Computed values

1. Sr2PtAuAl12 (I4/mmm): HSEsol+SOC mean density of states in a window of roughly ±0.4 eV centred on EF 0.206 states/eV per atom, mixing energy relative to SrPtAl₆ and SrAuAl₆ in the P4/mmm structure -7.569 meV per atom
2. YWN₃ (C2/c), (001)-oriented surface, film thickness 11.6 Å: r²SCAN mean nearest-neighbour (NN) spacing 1.926 Å, z_max − z_min of the slab's atomic positions 10.78 Å, minimum distance between any two atoms 1.777 Å
3. Mg₆STe₃Se₂ (C2/m): N12 V/N 22 Å³ per atom
4. Y₂IrRh₃Ge₄ (P-4m2), neutral interstitial Ir, 30-atom supercell, referenced to the pure elements: PET-OMAD-S (machine-learned potential) defect formation energy 2.5 eV
5. Pt3Si (Pnma): N12 mean density of states in a window of roughly ±0.4 eV centred on EF 0.324 states/eV per atom
6. Ge5Si4C (Imm2), Al substituting for Si (site 1 of 4), 1 in 20: PET-OMat-S (machine-learned potential) substitutional energy -0.3 eV
7. Co2Pd (P-62m), neutral Co vacancy (next to 6 Co and 6 Pd), 36-atom cell, Pd-rich: PBEsol defect formation energy 2.0 eV
8. Ca3PtAl3Sn2 (P-62m): PBEsol (remark: without LO-TO splitting) highest phonon wavenumber at q = 0 (without LO–TO splitting) 326 cm⁻¹